trigonal sodium ruthenium fluoride (Na2RuF6) [P-31m], Mg substitutional on Na, 1/6 substitution by r2SCAN (remark: doubtful: the reference from which the result counts may be unsound) → substitution energy E_sub -2.36 eV
tetragonal intermetallic Ti2NbAl5 [I4/mmm], Ga substitutional on Al (next to 8 Al and 4 Nb), 1/25 substitution by HSE06 (remark: doubtful: it includes the strain energy of another functional's geometry) → substitution energy E_sub 0.12 eV